First-principles data

Ru₂CoNi₃Al₆ (P3m1, #156), neutral Ni monovacancy (site 1 of 3), 36-atom supercell by r²SCAN → electronic DOS in a window of about ±0.4 eV centered on the Fermi energy 0.401 states/eV per atom
ordered RuGe₀.₁₂₅Si₀.₈₇₅ (P4/mmm, #123), neutral Si monovacancy (site 5 of 5), 32-atom supercell by r²SCAN → electronic DOS in a window of about ±0.4 eV centered on the Fermi energy 0.248 states/eV per atom
Ca₃As₂P (P6̄2m, #189), Li atom occupying a Ca lattice site (site 2 of 2), substitution level 1/18 by GGA-PBEsol → electronic DOS in a window of about ±0.4 eV centered on the Fermi energy 0.186 states/eV per atom
PtSeTe (C2/m, #12), S atom occupying a Se lattice site (site 2 of 2), substitution level 1/12 by TM → electronic DOS in a window of about ±0.4 eV centered on the Fermi energy 0.332 states/eV per atom